MVS run on SrMgAg5 intermetallic, (100) slab, ~7 Å thick (remark: doubtful) finished: density of states within about 0.2 eV of the Fermi level = 0.361 states/eV per atom
hybrid DFT (HSE06) run on potassium strontium zinc sulfide K2SrZn2S4 (space group C2/m) finished: lattice constant a = 15.83 Å, lattice constant b = 4.043 Å, lattice constant c = 8.021 Å
optB88-vdW run on niobium tungsten molybdenum sulfide NbW2MoS8 (space group Imm2), neutral sulfur vacancy (VS) (site 2 of 4), 24 atoms per supercell finished: density of states within about 0.4 eV of the Fermi level = 0.197 states/eV per atom
rVV10 run on NbWSSe3 (space group Pmn21) finished: density of states within about 0.4 eV of the Fermi level = 0.465 states/eV per atom, shear modulus (Hill average) = 28.07 GPa, Young's modulus (Hill average) = 71.05 GPa, Poisson's ratio (Hill average) = 0.265
DFT (r2SCAN) run on B2 MnPd, chromium incorporated on the manganese sublattice (CrMn), substituted fraction x = 1/16 finished: substitution energy = 0.83 eV
DFT (r2SCAN) run on lead cadmium sulfide PbCdS2 (space group P1), zinc incorporated on the cadmium sublattice (ZnCd) (site 3 of 3), substituted fraction x = 1/6 (remark: doubtful: it includes the strain energy of another functional's geometry) finished: substitution energy = 0.33 eV
DFT (r2SCAN) run on ordered Ba1.5Sr0.5Ir4CuSb3 (space group Fmm2) finished: mean distance from Ba to its 16 nearest neighbours = 3.481 Å
hybrid DFT (HSE06) run on MnReAu2Ga4 (space group C2/m) finished: density of states within about 0.4 eV of the Fermi level = 0.239 states/eV per atom, spin polarisation near the Fermi level = 11.26 %, largest spin moment on one atom = 3.977 μB
DFT (PBEsol) run on TiCoNi2Al4 intermetallic (space group P4/mmm), neutral hydrogen at an interstitial site (H(i)), 32 atoms per supercell finished: density of states within about 0.4 eV of the Fermi level = 0.549 states/eV per atom
optPBE-vdW run on LaCu10In intermetallic (space group Pmmm) finished: density of states within about 0.4 eV of the Fermi level = 0.411 states/eV per atom
DFT (r2SCAN) run on Sc2Ge2Se5(010) (space group Cm), 5.5 Å slab finished: surface energy = 0.20 J/m2
PET-OMat-S (machine-learned potential) run on zirconium aluminum nitride Zr3AlN2 (space group P63/mmc), tin incorporated on the zirconium sublattice (SnZr) (6-fold site), substituted fraction x = 1/24 finished: substitution energy = 6.36 eV
hybrid DFT (HSE06) run on scandium indium oxide ScInO3 (space group R3), neutral indium vacancy (VIn) (site 2 of 2), 40 atoms per supercell finished: mean outward shift of the defect site's first shell of neighbours = 0.179 Å, largest shift of a host atom = 0.188 Å
BEEF-vdW run on Ti4FeRh intermetallic (space group P4/mmm), (101) surface, 8.6 Å slab finished: density of states within about 0.2 eV of the Fermi level = 0.893 states/eV per atom
DFT (r2SCAN) run on ordered AlP0.8Sb0.2 (space group I-4), neutral phosphorus self-interstitial (P(i)), 40-site supercell, all Δμ = 0 relative to the elemental phases finished: formation energy = 3.12 eV
DFT (r2SCAN) run on Na5WNO4 (space group Cmc21), Si substituting for N, 1 in 4 finished: lattice constant a = 9.815 Å, lattice constant b = 5.969 Å, lattice constant c = 10.59 Å, mean distance from the doped site to its nearest neighbour = 2.352 Å, change in volume per atom = 4.155 %